First-principles data

- reaction 2/3 Al(CH3)3(g) + MoO2Br2(g) → Mo(s) + 2/3 AlBr3(g) + 2 CO(g) + 3 H2(g): optB88-vdW//rev-vdW-DF2 (remark: this method missed its lab check, putting depositions too far uphill) electronic contribution to the reaction energy 2.85 eV, Gibbs free energy change at 200 °C for gaseous reactants and products each at 1 bar -0.01 eV, Gibbs free energy change at 300 °C for gaseous reactants and products each at 1 bar -0.48 eV, Gibbs free energy change at 400 °C for gaseous reactants and products each at 1 bar -0.96 eV